SnZn2GeAs4 (101) (space group I-4, #82), outermost layer half a plane of Zn, subsurface As
functional: DFT (r2SCAN)
workfunction: 4.79 eV